DFT results

1. InGaZnO<sub>4</sub> with an amorphous structure, Ga atom (bonded to 4 O; 3.27 Å from the defect) at an O vacancy holding one H (charge +1; as H on metal; the missing O was bonded to 3 In and 1 Ga; nearest metals In at 2.1 Å, In at 2.2 Å, Ga at 2.3 Å, In at 2.3 Å and Ga at 3.3 Å): DFT (r2SCAN) (remark: not checked against measurements; a learned potential made the glass; without the cell's charged background, about 0.2 eV higher per unit of positive charge; with the core hole its sign may differ) initial-state Ga 1s binding-energy shift (relative to its element's mean in the defect-free film) 0.02 eV, initial-state Ga 1s binding-energy shift (relative to the same atom without the defect) -0.06 eV